DFT results

Formula, Space group, Theory, Remark, BaZn2Si2O7–BaZn2Ge2O7 mixing energy (Cmcm endmembers as reference) [meV/atom]
Zn4Ba2SiGe3O14, "Pm, No. 6", HSE06, doubtful: it includes the strain energy of another functional's geometry, 1.156